{"compound": "triclinic Al2CaSeTe3", "space_group": "P1", "method": "DFT (LDA)", "remark": "doubtful", "hole mass (harmonic mean over directions) [m_e]": 0.903}
{"compound": "cubic AuBiLaNa", "space_group": "F-43m", "method": "MGGAC", "hole mass (harmonic mean over directions) [m_e]": 0.446}
{"compound": "tetragonal CdMgP4Sn2", "space_group": "I-4", "method": "DFT-PBEsol", "hole mass (harmonic mean over directions) [m_e]": 0.203, "shear modulus (Hill average) [GPa]": 27.77, "Young's modulus (Hill average) [GPa]": 72.61, "elastic constant C11 [GPa]": 86.94, "elastic constant C12 [GPa]": 50.74}
{"compound": "monoclinic Br6CdSn2", "space_group": "C2/m", "method": "DFT-HSE06", "hole mass (harmonic mean over directions) [m_e]": 0.734}